Relaxed structures from a DFT study of Cl on N's site in a stack of amorphous HfO2 and amorphous SiO2 between TiN(001) electrodes with 1.7 more O per nm²

They can include metastable forms and reference structures, such as a clean host or a free molecule. Learned potentials proposed many of the starting structures, and made any amorphous part.

A periodic cell (ClHf35N64O122Si24Ti65), relaxed in r2SCAN:
311
Lattice="10.79 0 0 0 10.79 0 -0.2897 2.055 31.5144" pbc="T T T"
N 6.388 0.281 0.039
N 3.937 1.936 0.035
N 5.536 4.411 0.009
N 0.566 7.715 -0.001
N 8.858 9.398 0.041
N 2.242 10.21 0.019
N 8.058 2.731 0.094
Ti 3.488 4.005 0.129
N 9.701 5.268 0.068
Ti 1.006 5.684 0.126
Ti 5.118 6.484 0.136
N 7.19 6.875 0.064
Ti 2.644 8.131 0.13
N 4.691 8.54 0.054
Ti 4.314 10.62 0.072
Ti 5.961 2.321 0.153
Ti 6.416 0.252 2.136
N 8.477 0.681 2.093
Ti 10.549 1.083 2.066
N 1.812 1.503 2.061
Ti 3.865 1.895 2.118
N 5.982 2.327 2.114
Ti 8.115 2.733 2.106
N 10.128 3.167 2.075
Ti 1.369 3.531 2.118
N 3.477 3.993 2.1
N 7.632 4.816 2.096
Ti 9.664 5.244 2.108
N 0.976 5.659 2.093
Ti 3.058 6.073 2.112
N 5.145 6.49 2.109
Ti 7.246 6.919 2.115
N 9.283 7.318 2.085
Ti 0.515 7.762 2.129
N 2.636 8.155 2.103
Ti 4.747 8.583 2.144
N 6.808 8.978 2.092
Ti 8.875 9.401 2.122
N 0.154 9.815 2.066
Ti 2.207 10.26 2.092
N 4.311 10.637 2.109
Ti 5.601 4.413 2.151
N 10.539 1.097 4.227
N 3.885 1.925 4.238
Ti 5.973 2.324 4.208
N 8.048 2.75 4.236
N 1.4 3.577 4.21
Ti 3.466 3.994 4.197
N 5.555 4.408 4.223
N 9.703 5.234 4.212
Ti 0.996 5.665 4.193
N 3.063 6.069 4.236
Ti 5.137 6.482 4.201
N 7.218 6.893 4.244
N 0.574 7.737 4.22
Ti 2.649 8.149 4.218
N 4.727 8.56 4.225
N 8.88 9.392 4.226
Ti 0.178 9.815 4.249
N 2.232 10.232 4.235
Ti 4.3 10.646 4.215
N 6.39 11.047 4.24
Ti 8.47 0.692 4.287
Ti 1.815 1.506 4.263
Ti 10.115 3.165 4.272
Ti 7.639 4.814 4.259
Ti 9.286 7.298 4.272
Ti 6.795 8.98 4.257
Ti 8.887 9.377 6.23
N 5.964 2.333 6.323
Ti 1.396 3.588 6.305
N 3.468 4.003 6.302
Ti 5.537 4.416 6.287
Ti 9.711 5.24 6.299
N 0.987 5.661 6.327
N 5.147 6.486 6.314
Ti 0.574 7.737 6.323
N 2.662 8.148 6.32
Ti 4.747 8.548 6.295
N 4.316 10.641 6.344
Ti 6.408 11.036 6.342
N 8.465 0.67 6.383
Ti 10.536 1.073 6.371
N 1.813 1.512 6.353
Ti 3.891 1.954 6.385
Ti 8.014 2.748 6.369
N 10.109 3.157 6.369
N 7.626 4.822 6.358
Ti 3.078 6.058 6.37
Ti 7.208 6.9 6.397
N 9.296 7.305 6.393
N 6.813 8.977 6.419
N 0.159 9.801 6.367
Ti 2.228 10.227 6.38
Ti 4.314 10.624 8.35
Ti 8.384 0.876 8.431
Ti 1.772 1.585 8.412
Ti 5.917 2.345 8.412
Ti 10.142 3.224 8.416
N 1.379 3.61 8.429
Ti 3.447 4.009 8.363
N 5.518 4.415 8.357
N 9.727 5.168 8.434
Ti 0.995 5.668 8.417
Ti 5.152 6.445 8.391
N 0.594 7.723 8.423
Ti 2.717 8.148 8.403
N 4.716 8.565 8.419
Ti 0.449 9.799 8.426
N 3.861 1.932 8.521
Ti 7.581 4.747 8.454
N 3.077 6.066 8.524
N 7.229 6.891 8.547
Ti 9.393 7.037 8.456
Ti 6.559 9.009 8.509
N 6.361 11.056 8.463
N 10.542 1.09 8.551
N 8.013 2.777 8.608
N 2.335 10.251 8.669
Cl 8.941 9.363 8.852
O 8.498 0.728 10.503
O 5.837 2.474 10.469
O 7.558 4.76 10.504
O 5.184 6.422 10.525
O 2.892 8.064 10.452
O 0.32 9.919 10.475
O 1.674 1.908 10.606
O 3.131 4.015 10.566
O 1.021 5.792 10.579
O 9.23 7.044 10.559
Hf 3.859 2.089 10.683
O 10.1 3.044 10.696
Hf 3.252 6.103 10.691
Hf 7.162 6.798 10.73
O 7.055 8.892 10.663
Hf 7.763 2.781 10.962
Hf 10.599 1.003 11.088
Hf 2.186 9.764 11.176
O 3.961 10.849 11.282
Hf 1.037 3.925 11.409
Hf 10.487 7.047 12.042
Hf 7.866 10.157 12.051
O 1.391 8.18 12.443
O 6.81 1.169 12.507
O 1.298 11.112 12.548
O 10.503 5.038 12.645
O 2.638 5.504 12.644
O 9.434 1.101 12.731
O 3.904 2.201 12.729
O 9.37 8.83 12.721
O 7.988 3.494 12.87
O 7.148 6.68 12.856
O 6.09 9.553 12.992
O 5.107 4.502 13.165
Hf 4.906 11.238 13.25
O 1.414 3.137 13.458
Hf 6.855 4.86 13.834
O 4.173 7.709 13.839
Hf 2.332 7.155 13.883
Hf 3.405 3.908 13.959
Hf 8.068 1.765 14.111
O 10.454 6.983 14.19
Hf 6.124 7.929 14.192
Hf 1.813 1.068 14.346
O 3.329 10.374 14.285
O 8.22 10.414 14.416
Hf 10.627 4.757 14.638
Hf 9.803 8.993 14.743
O 0.188 10.733 15.04
O 5.958 11.643 14.979
O 3.539 2.076 15.072
O 9.679 2.957 15.072
O 1.771 5.496 15.065
O 6.769 3.249 15.191
O 6.061 6.18 15.245
O 1.73 8.391 15.403
O 8.545 5.209 15.496
O 7.998 8.14 15.487
O 4.197 4.258 15.828
O 5.512 9.097 15.806
Hf 3.526 9.229 16.126
O 8.193 1.473 16.248
O 1.267 2.037 16.246
Hf 5.11 2.302 16.288
Hf 7.126 10.333 16.284
O 3.472 7.048 16.512
Hf 10.243 1.133 16.592
O 10.311 7.934 16.703
Hf 8.208 3.524 16.78
O -0.077 5.358 16.771
Hf 1.39 6.836 16.834
Hf 4.998 5.737 16.875
Hf 8.627 6.738 16.919
O 9.158 10.138 16.995
O 3.128 10.909 16.965
O 6.221 3.915 17.535
O 6.09 11.619 17.556
O 6.72 6.788 17.719
O 9.868 2.801 17.751
Hf 2.233 1.601 18.012
O 4.089 2.567 18.127
O 0.503 11.085 18.147
O 1.473 8.48 18.202
O 6.968 9.359 18.175
O 8.656 4.987 18.28
Hf 10.302 9.236 18.421
O 4.12 9.005 18.528
Hf 0.055 4.325 18.614
O 1.598 5.807 18.639
O 4.457 6.238 18.767
O 9.137 7.477 18.995
O 1.488 3.14 19.091
Hf 5.725 7.956 19.073
O 7.533 2.137 19.224
Hf 5.815 3.087 19.335
Hf 7.03 11.005 19.36
Hf 2.519 9.19 19.74
O 8.998 10.337 19.941
O 2.716 11.335 19.889
Hf 2.938 5.741 20.12
Hf 8.398 5.95 20.136
O 5.317 12.019 20.158
O 0.451 9.311 20.404
O 7.029 4.338 20.574
O 4.57 4.498 20.635
O 10.143 4.8 20.561
O 6.296 6.692 20.637
O 6.288 9.393 20.625
O 3.073 7.594 20.713
Si 3.911 11.714 20.911
Si 10.009 10.04 21.203
Si 5.87 5.251 21.294
O 1.712 5.143 21.58
O 4.121 10.262 21.645
O 3.731 2.153 21.942
Si 0.284 4.548 21.966
O 10.561 11.338 21.951
O 8.402 6.249 22.056
Si 5.669 9.823 22.052
O 0.375 2.978 22.304
O 9.29 9.072 22.288
O 6.511 11.137 22.518
O 5.738 5.207 22.884
Si 0.435 1.552 23.02
O 5.632 8.738 23.232
O 10.358 5.192 23.266
O 1.967 11.898 23.346
Si 3.355 1.9 23.529
O 6.553 2.803 23.507
Si 8.917 5.897 23.533
O 0.642 8.47 23.622
Si 9.815 8.653 23.778
Si 6.216 12.048 23.852
O 3.185 9.203 24.036
Si 6.4 4.319 24.089
O 4.613 11.862 24.14
O 7.866 4.957 24.347
O 9.119 7.301 24.302
O 10.487 12.217 24.449
O 3.18 3.202 24.461
Si 4.611 8.566 24.478
Si 1.756 8.891 24.726
O 4.33 7.007 24.799
O 9.538 9.819 24.851
O 7.09 11.484 25.043
O 5.401 4.27 25.365
O 1.24 10.222 25.464
Si -0.224 10.926 25.454
Si 3.852 3.925 25.771
O 1.961 7.669 25.773
O 5.14 9.198 25.871
O 2.967 5.241 26.077
Si 3.294 6.794 26.056
Si 7.163 11.584 26.669
O 10.249 11.356 26.942
O 7.875 2.211 26.956
O 7.869 10.207 27.144
O 3.766 3.124 27.155
O 5.628 11.732 27.181
O 4.011 7.374 27.397
Si 4.923 8.728 27.438
O 8.211 4.811 27.582
O 8.673 7.499 27.602
O 1.704 12.443 27.632
O 10.186 3.019 27.817
Si 8.585 3.269 27.972
Si 0.123 12.374 28.023
Si 7.913 8.883 28.107
O 6.323 8.473 28.156
O 4.166 9.897 28.288
Si 2.83 2.553 28.368
Si 8.537 6.124 28.519
Si 5.002 11.281 28.606
O 3.932 12.396 29.204
O 2.09 3.523 29.396
O 9.802 5.642 29.43
O 8.095 2.909 29.464
O 8.678 9.29 29.464
O -0.091 11.806 29.492
O 7.341 6.5 29.55
O 6.243 11.061 29.572
Ti 8.151 2.764 31.285
Ti 1.61 3.575 31.272
Ti 9.893 5.262 31.255
Ti 8.957 9.349 31.277
Ti -0.126 11.841 31.336
Ti 7.292 6.841 31.361
Ti 6.511 11.057 31.426
N 10.272 3.183 31.498
N 1.136 5.637 31.487
N 2.77 8.126 31.476
